First-principles data

| crystal | symmetry | system | theory | near-Fermi-level density of states (DOS, window half-width ≈ 0.4 eV) [states/eV per atom] |
|---|---|---|---|---|
| BaSr3Sc2O6 | C2 | on the lattice of BaSr3La2O6 | PBEsol | 0.359 |